DFT results

[RPBE//rev-vdW-DF2] CH2CH2OH adsorbed on Ru(0001) precovered with 1.3 PhEt per nm², 1.59 nm² cell, PhEt: ethylbenzene (remark: the same calculation in rev-vdW-DF2 missed its lab check on clean surfaces; the clean surface's cell may differ in width): ΔΔE_ads vs. clean surface (positive = weaker binding) = 0.31 eV
[PBE0-D3(BJ)//ωB97X-D3(BJ)] reaction MoH2Cl2(g) + e⁻ → MoHCl2⁺(g) + H(g) + 2e⁻ (remark: not checked against measurements): thermodynamic threshold (T = 0 K) = 11.18 eV
[RPBE//rev-vdW-DF2] reaction W((CH3)3CN)* + O* → W(CH3C(CH2)(CH3)N)* + OH* on W(110) (remark: a bond is so stretched that an adsorbate may be little more than its pieces; a ligand is bound by another atom than usual; the barrier may be far too high, as the path may not begin at the reactant's lowest pose): E_act vs. separately adsorbed reactants = 2.24 eV
[HISS] oxygen interstitial in melt-quenched amorphous InGaZnO4 (270 K/ps), site where it relaxes to a peroxide ion in the 0 charge state, with one O coordinated to Zn at 1.91 and 1.98 Å and the other to Ga at 1.91 Å and Zn at 2.16 Å (remark: a learned potential made the glass; not checked against measurements, and a related check on crystals missed; a single hole may be bound too weakly; one site in one model): effective two-electron correlation energy (U_eff) = -0.71 eV
[HSE06 on r²SCAN+rVV10 geometries] free-standing (001) slab of polar orthorhombic (Pca21) ZrO2 with 6 cation layers, bulk P ∥ c, 1×2 cell, 3 × [F⁻(ads) on the +P face, substitutional F_O on the −P face] per 53 Å² cell (remark: not checked against measurements; the k-mesh can miss a band edge): EA (bulk band edge, positive polar face) = 2.79 eV, bulk-referenced electron affinity (negative polarization face) = 3.06 eV
[PBEsol ΔSCF on HSE06 geometries] bilayer of a-HfO2 on top of a-Al2O3, O atom (bonded to 3 Al at 1.74 to 1.85 Å; 2.4 Å from the defect's centre; 3.0 Å into the amorphous Al2O3 from the interface) at an O vacancy (charge 0; 1.9 Å into the amorphous Al2O3 from the interface) in a stack (remark: atoms' shifts narrowly missed their lab check; one small model of the interface; the band offset between the layers probably has the wrong sign): O 1s chemical shift from the average binding energy in the bulk-like region of the amorphous HfO2 in the absence of the defect = 0.72 eV, initial-state term of the O 1s XPS chemical shift, measured from the mean peak position within the amorphous HfO2 layer of the model without the defect = -0.23 eV, ΔBE(O 1s), final-state component, w.r.t. avg. BE inside defect-free a-HfO2 = 0.95 eV
[DD-PBE0] O2 molecule at an interstitial site in amorphous InGaZnO with an In:Ga:Zn ratio of 4:1:1, void-adjacent site whose q = 0 configuration is triplet O2 with neither O metal-bound (remark: a learned potential made the glass; not checked against measurements, and a related check on crystals missed; one site in one model): effective two-electron correlation energy (U_eff) = -0.29 eV
[r²SCAN+rVV10 with HSE06 band edges] zinc-blende InP in F-43m, interstitial F (remark: a lower state may be missing): q_max (stable charge states) = 1 e, lowest stable net charge = -1 e
[optB88-vdW//rev-vdW-DF2] reaction Al(EtCp)Cl* → AlCl* + (EtCp)* on Al-terminated RuAl(100) (remark: this method puts whole depositions too far uphill): reaction energy at infinite separation of the adsorbed species = 0.15 eV
[r2SCAN meta-GGA] β-Si3N4 in P63/m, Ta on Si's site (remark: this charge state isn't settled): Bader charge on Ta for defect charge state q = +1 = 2.61 e, Bader charge on Ta for defect charge state q = 0 = 2.28 e, Bader charge on Ta for defect charge state q = -1 = 1.98 e, Bader charge on Ta for defect charge state q = -4 = 1.80 e
[transition-state theory on optB88-vdW//r²SCAN+rVV10] bare Mo(110), reaction [C6H17N2Si]* + Mo(NMe2)4 → NMe2* + [C6H17N2Si]Mo(NMe2)3* (Mo(NMe2)4 = tetrakis(dimethylamido)molybdenum) at a full inhibitor layer of bis(dimethylamino)dimethylsilane (bound by SiMe2(NMe2)2 → SiC6H17N2* + ½ H2; 2.0 per nm²), 1.54 nm² cell, gas at 10 Pa (remark: not checked against measurements; a structure isn't fully relaxed; from a constrained structure, not a true saddle; its electronic state is in doubt; the final products' energy is unknown; with estimated vibrations): log10 of the net turnover frequency in s⁻¹ at 150 °C, neglecting competing reactions = -40.9, log10 of the net turnover frequency in s⁻¹ at 250 °C, neglecting competing reactions = -34.1, log10 of the net turnover frequency in s⁻¹ at 350 °C, neglecting competing reactions = -29.5
[r²SCAN+rVV10] one copper atom on an unsupported, defect-free monolayer of 1H-MoTe2, at the site where it adsorbs (remark: this method missed its lab check): distance of the atom from the monolayer mid-plane = 2.90 angstrom
[harmonic transition-state theory on r²SCAN+rVV10//rev-vdW-DF2] the reaction MoI4* + SiH3* → MoI3* + SiH3I* on Si-terminated Mo3Si(110) (remark: the same calculation in rev-vdW-DF2 missed its lab check on barriers; a lower minimum lies just before the saddle; only an estimate, as no saddle converged): log₁₀(k1/s⁻¹), forward step, per site with θ = 1 for each adsorbed reactant, T = 200 °C = 0.8, log₁₀(k1/s⁻¹), forward step, per site with θ = 1 for each adsorbed reactant, T = 300 °C = 2.9, log₁₀(k1/s⁻¹), forward step, per site with θ = 1 for each adsorbed reactant, T = 400 °C = 4.4
[rev-vdW-DF2] elementary step SiH3CH3* + * → CH3* + SiH3* on Si-terminated TaSi2(10-12) (remark: this method missed its lab check; only an estimate, as no saddle converged; a reactant or product has no intact minimum; further bonds break past the saddle): ETS relative to the gas-phase reactant = 0.36 eV
[rev-vdW-DF2] clean Co(0001) single-crystal surface, ordered monolayer of the amine C12H27N (R-NH2 → RNH2*, R = dodecyl), 5.44 × 10¹⁴ molecules/cm², 2 per cell (remark: not checked against measurements): SAM formation energy per molecule vs the unfunctionalized surface and gas-phase precursor (negative if exothermic) = -1.63 eV, grafting energy per unit area from the vapour onto the ungrafted surface (negative = favourable) = -8.8 eV/nm², work function Φ of the uncoated substrate = 5.23 eV
[r²SCAN-D4/SMD//B3LYP-D4] H2O2 oxidation of the Ge–Ge linkage of Ge(GeH3)3-GeH3 (a molecular model of germanium) in water, microsolvated by 3 additional waters, 1 mol/L etchant, concerted oxidation (remark: this method missed its lab check): ΔG of the reactant complex vs. separated reactants (25 °C) = 26.6 kJ/mol, Gibbs energy of the transition state relative to the separated reactants (2 Ge-O bonds form, Ge-Ge breaks, O-O breaks and H transfer, 25 °C) = 111.9 kJ/mol, relative Gibbs energy of the post-reaction complex (25 °C, separated reactants as zero) = -313.5 kJ/mol